{"compound": "SiH(NMe2)3 adsorbed on fluorinated α-Al2O3(0001), with 15.3 bridging F per nm²", "system": "coverage 0.73 per nm², intact", "method": "r2SCAN+rVV10", "shortest nonbonded distance from adsorbate H to surface F [Å]": 2.54}